| compound | symmetry | case | functional | remark | EA [eV] | experiment |
|---|---|---|---|---|---|---|
| CdMg2O4Zn | P4mm | (110) surface plane, film thickness 11.0 Å | DFT-PBEsol | - | 3.61 | - |
| SiO2 | I41/amd | (100) surface, 5.3 Å film | DFT (LDA) | - | 3.06 | SiO2 (amorphous): electron affinity = 0.9 eV (300 K, approximate) |
| Sb2SnTe4 | R-3m | 2D sheet, 1 monolayer | rVV10 | - | 4.48 | - |
| pyrite-type MgTe2 | Pa-3 | (111) surface, 12.3 Å film | revPBE+D3(BJ) | - | 4.76 | - |
| HgSSeZn | P3m1 | (11-20) surface plane, film thickness 10.1 Å | r2SCAN+D4 | - | 4.33 | - |
| SnGeSe2 | Pmc21 | sheet, 3 layers | HSE06@PBE | doubtful | 4.00 | - |
| AlSb | F-43m | (110) surface, 11.0 Å film | DFT-PBEsol | - | 4.34 | electron affinity = 3.6 eV (single crystal, (110) face, 300 K) |
| Hf2Se6Zr | - | 2D sheet | DFT-PBE | - | 5.02 | - |
| MoSeTe | P3m1 | 2D sheet, 4-layer | HSE06@PBE | doubtful | 4.65 | - |
| silicon disulfide | P2_1/c | 2D sheet, 2-layer | PBE+D3(BJ) | - | 3.25 | - |
| Hg2ZnTe3 | Imm2 | (010) surface, 6.9 Å film | PBE+D3 | - | 3.79 | - |
| PbS2Sn | Amm2 | (010) surface plane, film thickness 6.2 Å | DFT-r2SCAN | - | 3.93 | - |
| antimony sulfide | - | Sn(Sb) (3-fold site) in a sheet, 1 out of 12 | DFT-HSE06 | - | 5.53 | - |
| SnGe2SeTe2 | P3m1 | (11-20) surface, 4.2 Å film | DFT-PBE | - | 3.92 | - |
| In2NCl | Pmn21 | sheet, 2 layers | HSE06@PBE | - | 4.49 | - |
| AsGaInSb | R3m | (11-20) surface plane, film thickness 8.6 Å | vdW-DF2 | - | 4.01 | - |
| ScAlN2 | R-3m | (11-20) surface, 9.2 Å film | SCAN | - | 2.59 | - |
| NaH | Fm-3m | (001) surface, 21.5 Å film | DFT-PBEsol | - | 0.89 | - |
| BiS6Sb7Se6 | - | 2D sheet | rVV10 | doubtful | 4.69 | - |
| Al2SSe | P6_3mc | 2D sheet, 1 monolayer | PBE+D3(BJ) | - | 3.98 | - |
| GaInSe2 | R3m | 2D sheet, 1 monolayer | DFT (LDA) | doubtful | 4.63 | - |
| ilmenite-type NaNbO3 | R-3 | (10-11) surface, 17.9 Å film | WC | - | 2.57 | - |
| silicon | - | (111) surface plane, 12.6 Å film with H-terminated surfaces | HSE06@PBE | - | 3.51 | - |
| AsIMo | R3m | 2D sheet, 1 monolayer | PBE+D3(BJ) | doubtful | 5.33 | - |